Simulation summary

Sb1 Se2 Sr4 (space group Cmcm) by r²SCAN+rVV10 → Vzz(Sb) -14.0 ×10²¹ V/m², electric field gradient asymmetry η at the antimony nucleus 0.78, abs(CQ) for Sb 184 MHz, highest-frequency Sb NQR line 50.4 MHz, Vzz(Se) 1.89 ×10²¹ V/m², electric field gradient asymmetry η at the selenium nucleus 0.15
C2 Hf4 Te1 (space group R3̄m) by DFT-r2SCAN → Vzz(C) 0.07 ×10²¹ V/m², electric field gradient asymmetry η at the carbon nucleus 0.00, Vzz(Te) 16.5 ×10²¹ V/m², electric field gradient asymmetry η at the tellurium nucleus 0.00
Pd2 Zr3 (space group P4/mbm) by DFT-r2SCAN → Vzz(Pd) 12.5 ×10²¹ V/m², electric field gradient asymmetry η at the palladium nucleus 0.01, abs(CQ) for Pd 200 MHz, highest-frequency Pd NQR line 59.9 MHz
Ir2 Sn1 Y2 (space group C2/c) by DFT-r2SCAN → Vzz(Y) -5.82 ×10²¹ V/m², electric field gradient asymmetry η at the yttrium nucleus 0.96, Vzz(Sn) -7.84 ×10²¹ V/m², electric field gradient asymmetry η at the tin nucleus 0.81
B1 C2 F2 Li1 O4 (space group Cmcm) by DFT-r2SCAN → Vzz(Li) -0.036 ×10²¹ V/m², electric field gradient asymmetry η at the lithium nucleus 0.41, abs(CQ) for Li 0.035 MHz, highest-frequency Li NQR line 0.018 MHz, Vzz(B) 0.48 ×10²¹ V/m², electric field gradient asymmetry η at the boron nucleus 0.06
Ag1 K2 P1 S4 (space group P1̄) by r²SCAN+rVV10 → Vzz(Ag) 12.7 ×10²¹ V/m², electric field gradient asymmetry η at the silver nucleus 0.31, Vzz(P) -1.17 ×10²¹ V/m², electric field gradient asymmetry η at the phosphorus nucleus 0.59
Cu1 O8 W2 Yb1 (space group P2/c) by DFT-r2SCAN → Vzz(Cu) 4.96 ×10²¹ V/m², electric field gradient asymmetry η at the copper nucleus 0.19, abs(CQ) for Cu 26.4 MHz, highest-frequency Cu NQR line 13.3 MHz, Vzz(W) 22.8 ×10²¹ V/m², electric field gradient asymmetry η at the tungsten nucleus 0.70
Pd1 Ru1 Y4 (space group C2/c) by DFT-r2SCAN → Vzz(Ru) 14.3 ×10²¹ V/m², electric field gradient asymmetry η at the ruthenium nucleus 0.62, abs(CQ) for Ru 159 MHz, highest-frequency Ru NQR line 44.8 MHz, Vzz(Pd) -8.18 ×10²¹ V/m², electric field gradient asymmetry η at the palladium nucleus 0.45
Cs1 Pa1 Pb1 S4 (space group Imma) by r²SCAN+rVV10 → Vzz(Pa) 33.9 ×10²¹ V/m², electric field gradient asymmetry η at the protactinium nucleus 0.70
Br2 In2 O5 Ra3 (space group I4/mmm) by DFT-r2SCAN → Vzz(In) 5.51 ×10²¹ V/m², electric field gradient asymmetry η at the indium nucleus 0.00, abs(CQ) for In 103 MHz, highest-frequency In NQR line 17.1 MHz, Vzz(Br) 6.02 ×10²¹ V/m², electric field gradient asymmetry η at the bromine nucleus 0.00
Ge3 In1 La4 (space group Pmm2) by DFT-r2SCAN → Vzz(In) 9.81 ×10²¹ V/m², electric field gradient asymmetry η at the indium nucleus 0.95, abs(CQ) for In 183 MHz, highest-frequency In NQR line 28.2 MHz
Fe1 Mo2 O8 Rb1 (space group P3̄) by r²SCAN+U → Vzz(Mo) 2.37 ×10²¹ V/m², electric field gradient asymmetry η at the molybdenum nucleus 0.01, abs(CQ) for Mo 1.26 MHz, highest-frequency Mo NQR line 0.378 MHz
Al2 Ga3 Hf3 (space group Cmcm) by DFT-r2SCAN → Vzz(Al) 1.40 ×10²¹ V/m², electric field gradient asymmetry η at the aluminum nucleus 0.49, abs(CQ) for Al 4.97 MHz, highest-frequency Al NQR line 1.43 MHz
LaAgSn (space group P63mc) by DFT-r2SCAN → Vzz(La) -0.34 ×10²¹ V/m², electric field gradient asymmetry η at the lanthanum nucleus 0.00, abs(CQ) for La 1.70 MHz, highest-frequency La NQR line 0.365 MHz, Vzz(Ag) 7.34 ×10²¹ V/m², electric field gradient asymmetry η at the silver nucleus 0.00
Ga1 Pd4 Pt3 (space group C2/m) by DFT-r2SCAN → Vzz(Ga) -5.86 ×10²¹ V/m², electric field gradient asymmetry η at the gallium nucleus 0.15, abs(CQ) for Ga 24.2 MHz, highest-frequency Ga NQR line 12.2 MHz
Sc2Mn2Sn2C (space group C2/m) by DFT-r2SCAN → Vzz(Sc) 3.65 ×10²¹ V/m², electric field gradient asymmetry η at the scandium nucleus 0.49, abs(CQ) for Sc 19.4 MHz, highest-frequency Sc NQR line 4.06 MHz, Vzz(Mn) -6.25 ×10²¹ V/m², electric field gradient asymmetry η at the manganese nucleus 0.14